DFT results

HSE06 run on Nb2CBi2 [R-3m] finished: theoretical band gap = 0.00 eV
r2SCAN+rVV10 run on Na2PmYTe4 [P2/m] (remark: 4f levels left out) finished: theoretical band gap = 1.41 eV
r2SCAN run on Hf8AgZn3 intermetallic [P4/mmm] finished: mean imaginary dielectric constant ε₂ due to interband transitions at wavelengths of 800 to 2500 nm = 26
r2SCAN+rVV10 run on calcium europium iodide (CaEu2I6) [P-31m] finished: E_hull = 45 meV atom⁻¹, cohesive energy E_c = 3.56 eV per atom, density = 4.77 g cm⁻³, E_form (SOC) = -1.787 eV per atom
r2SCAN+rVV10 run on Ce2ScI6 [C2/m] finished: E_hull = 41 meV atom⁻¹, cohesive energy E_c = 3.85 eV per atom, density = 5.17 g cm⁻³, E_form (SOC) = -1.426 eV per atom
r2SCAN+rVV10 shifted to the HSE06 gap run on Li2SrHfCl8 [P-1] finished: threshold energy for direct absorption of 1 per micrometer = 5.24 eV, theoretical absorption onset energy minus bandgap = 0.28 eV, threshold energy for direct absorption of 10 per micrometer = 5.61 eV, α_direct at λ = 589 nm = 0.00 per μm, ideal PCE at 0.5 μm absorber thickness (direct transitions only) = 0.0 %
r2SCAN run on potassium strontium palladium oxide (K3Sr2PdO6) [C2/m] finished: average volume per atom = 16.1 Å³/atom
r2SCAN run on strontium hafnium zirconium arsenide (Sr3Hf2ZrAs6) [C2/m] finished: density of states at the Fermi level = 0.10 per eV per atom
r2SCAN run on tantalum vanadium boride (Ta2VB4) [Immm] finished: bulk modulus −V(∂P/∂V) = 293 GPa
r2SCAN run on Sr2Rh4ZnSn3 intermetallic [P-4m2] finished: zz component of the Sr electric-field-gradient tensor in its principal axis system = -0.77 ×10²¹ V/m², EFG asymmetry parameter η at the Sr site = 0.50, magnitude of e²qQ/h at the Sr site = 5.69 MHz, maximum strontium nuclear quadrupole resonance (NQR) frequency = 0.930 MHz, zz component of the Zn electric-field-gradient tensor in its principal axis system = 2.06 ×10²¹ V/m², EFG asymmetry parameter η at the Zn site = 0.00
r2SCAN run on La4Ag intermetallic [I4/m] finished: ΔE_f = -0.11 eV per atom
HSE06 run on lithium indium vanadium chloride (LiIn2VCl5) [Cmc2_1] finished: theoretical band gap = 2.19 eV